MnAu₃ (Pmmn, orthorhombic) by r²SCAN => incompressibility 136 GPa
LaBe2Si2 (I4/mmm) by r²SCAN => incompressibility 94 GPa
HfRhSi (Pnma, orthorhombic) by r²SCAN => incompressibility 204 GPa
ErFe₂Si₂ (I4/mmm, tetragonal) by PBE => incompressibility 148 GPa
TiBeP (P4/nmm, tetragonal) by r²SCAN => incompressibility 144 GPa
CuZn₂AlSe₄ (I4̄, tetragonal) by r2SCAN+rVV10 => incompressibility 71 GPa
β-Si₃N₄ (P6₃/m, hexagonal) by PBE => incompressibility 233 GPa [measured: bulk modulus = 236 GPa (β)]
Os₂CrGe (Fm3̄m, cubic) by r²SCAN => incompressibility 289 GPa
RhIr3PbB4 (P-1) by PBE => incompressibility 212 GPa
K2HgSnSe4 (I-42m) by r2SCAN+rVV10 => incompressibility 26 GPa
rutile (TiO₂) by PBE => incompressibility 208 GPa [measured: bulk modulus = 222 GPa (rutile, K' fixed at 4, high-pressure X-ray diffraction)]
Ni3Sn-type ZrNi₃ by r²SCAN => incompressibility 188 GPa
LaYNiZn₃ (Cm, monoclinic) by PBE => incompressibility 64 GPa
NaAgO (I4/mmm, tetragonal) by r2SCAN+rVV10 => incompressibility 53 GPa
ZrCo₄P₂ (P4₂/mnm, tetragonal), non-spin-polarized by r²SCAN => incompressibility 241 GPa
Mg₂SiN₃ (Cmc2₁, orthorhombic) by r²SCAN => incompressibility 140 GPa
RhIr₃S₆ (Pc, monoclinic) by r²SCAN => incompressibility 182 GPa
ZnPt(CN)6 (Fm-3m) by r2SCAN+rVV10 => incompressibility 59 GPa
alpha-Ti by PBE => incompressibility 112 GPa [measured: bulk modulus = 110 GPa (hcp)]
LiSrAlF₆ (LiSAF) by r2SCAN+rVV10 => incompressibility 69 GPa
Zr₂Nb₄Al₄C₉ (R3̄m, rhombohedral), non-spin-polarized by r²SCAN => incompressibility 236 GPa
U₂RuC₂ (I4/mmm, tetragonal) by r²SCAN => incompressibility 184 GPa
Rh₂MnSi (Pmma, orthorhombic) by r²SCAN => incompressibility 193 GPa
FeO₂H (Pnnm, orthorhombic) by PBE => incompressibility 159 GPa [measured: FeO2H (goethite, Pnma): bulk modulus = 120 GPa (298 K, second-order Birch-Murnaghan fit, K' fixed at 4, diamond anvil cell XRD)]
BaGa₂Se₄ (Cccm, orthorhombic) by r²SCAN => incompressibility 30 GPa
La₃Sb₂As (P3̄m1, trigonal) by r²SCAN => incompressibility 59 GPa
K₃Te₂Se (P6̄2m, hexagonal) by r2SCAN+rVV10 => incompressibility 17 GPa
NbVO₂ (R3̄m, rhombohedral) by r²SCAN => incompressibility 224 GPa
Cr2Be3B (P63/mmc) by r²SCAN => incompressibility 144 GPa
NbB₃ (P6/mmm, hexagonal) by r²SCAN => incompressibility 245 GPa
KBaRe₂O₆ (P4/mmm, tetragonal) by r²SCAN => incompressibility 206 GPa
stannite Cu2CdSnS4 (I-42m) by r²SCAN => incompressibility 72 GPa